Simulation summary

Q: What does PBEsol+DMFT give for a neutral Si vacancy in Mn2FeSi (I4/mmm) (32-atom cell)?
A: The largest persistent d-electron local moment in the paramagnet is 3.103 μ_B and the largest instantaneous d-shell magnetic moment is 3.366 μ_B.